## Ga dangling bond (back-bonds to two As and one O) near Al2O3 on In0.5Ga0.5As(001) with a cation-terminated surface, 0.5 Å into the In0.5Ga0.5As from interface 1, the upper cation-terminated (001) face of In0.5Ga0.5As against Al2O3, total charge 0, reaction: Ga-H → bare Ga + H in a nearby bond
r²SCAN + harmonic transition-state theory results
remark: one path at one site in one model; the bonds that change differ from those named; only H's modes are counted; no tunnelling; not checked against measurements
kf,H/kf,D at 125 °C: 1.8
kf,H/kf,D at 400 °C: 1.6

## Si•(Si₂Ge) dangling bond near the SiO2/Si0.5Ge0.5(001) interface with the Si0.5Ge0.5 held to the Si in-plane lattice, 0.8 Å into the Si0.5Ge0.5 from interface 2, total charge 0, reaction: Si• + HF → Si-F + H
r²SCAN + harmonic transition-state theory results
remark: one path at one site in one model; the released atom ends up bonded, not free; only H's modes are counted; no tunnelling; not checked against measurements
kf,H/kf,D at 125 °C: 4.4
kf,H/kf,D at 400 °C: 2.5
kH/kD for the reverse reaction at 125 °C: 2.2
kH/kD for the reverse reaction at 400 °C: 1.7

## dangling bond on an N atom bonded to two Si, near Si3N4/polar-GaN interfaces, 3.3 Å into the amorphous Si3N4 from interface 2, the N face, (000-1), of GaN against Si3N4, total charge 0, reaction: N-H → bare N + H on a nearby anion
r²SCAN + harmonic transition-state theory results
remark: one path at one site in one model; the reactants have a lower arrangement; only H's modes are counted; no tunnelling; not checked against measurements
kf,H/kf,D at 125 °C: 3.2
kf,H/kf,D at 400 °C: 2.1

## N dangling bond (backed by two Si) near the interface of nitrided SiO2 on Si0.75Ge0.25(110) strained to Si, 0.3 Å into the amorphous SiO2 from interface 2, total charge +1, reaction: N-H → bare N + H in a nearby bond
r²SCAN + harmonic transition-state theory results
remark: one path at one site in one model; the bonds that change differ from those named; a carrier stays in the bands, so the reacting atoms have another charge; only H's modes are counted; no tunnelling; not checked against measurements
kf,H/kf,D at 125 °C: 4.6
kf,H/kf,D at 400 °C: 2.6

## Si dangling bond back-bonded to two Si atoms and one O atom near the interface of the HfO2/nitrided SiO2/Si(001) stack, 0.4 Å into the Si from interface 4, the lower (001) face of Si against SiO2, total charge 0, reaction: Si• + H2 → Si-H + H
r²SCAN + harmonic transition-state theory results
remark: one path at one site in one model; the released atom ends up bonded, not free; more than one step, with one saddle converged; only H's modes are counted; no tunnelling; the same calculation in HSE06 missed its lab check
kf,H/kf,D at 125 °C: 4.5
kf,H/kf,D at 400 °C: 2.8

## an O vacancy near the interface of amorphous SiO2 on amorphous InGaZnO4, 0.8 Å into the amorphous InGaZnO4 from interface 1, total charge +1, reaction: H in the O vacancy → the vacancy + H on a nearby anion
r²SCAN + harmonic transition-state theory results
remark: one path at one site in one model; only H's modes are counted; no tunnelling; not checked against measurements
kf,H/kf,D at 125 °C: 2.4
kf,H/kf,D at 400 °C: 1.8

## oxygen vacancy near the a-HfO2/a-In3GaZn2O8 interface, 1.2 Å into the amorphous In3GaZn2O8 from interface 1, total charge +2, reaction: H in the O vacancy + H on a nearby anion → the vacancy + H2
r²SCAN + harmonic transition-state theory results
remark: one path at one site in one model; the H2 is bound to the site; only H's modes are counted; no tunnelling; not checked against measurements
kf,H/kf,D at 125 °C: 2.0
kf,H/kf,D at 400 °C: 1.7

## As DB (backed by 2 Ga) near the Al2O3/GaAs(001) interface (As-terminated GaAs), 0.7 Å into the GaAs from interface 1, the upper As-terminated (001) face of GaAs against Al2O3, total charge 0, reaction: among the atoms of As• + HF, a step that breaks As-As, O-Al and F-H and forms As-H, As-As and Al-F
r²SCAN + harmonic transition-state theory results
remark: one path at one site in one model; a more direct path may be much lower; may include a change elsewhere in the stack; the start was held apart, and is no minimum; only H's modes are counted; no tunnelling; not checked against measurements
kf,H/kf,D at 125 °C: 1.2
kf,H/kf,D at 400 °C: 1.2